DFT results

crystal; symmetry; case; method; result
monoclinic Co₅Mo₆Si₂; C2/m, monoclinic; pair: Co Si; PET-OMATPES, in a cluster expansion on structures that the potential relaxed and DFT didn't; "disordering temperature by a learned potential's cluster expansion 960 K; temperature of full disorder by a learned potential's cluster expansion 1060 K; share of antisites at 1000 K by a learned potential's cluster expansion 64.6 %; ordering energy by a learned potential's cluster expansion 60 meV per atom"
tetragonal Hg₂K₄PoSe; I4₁/amd, tetragonal; -; HSE06; calculated band gap 2.10 eV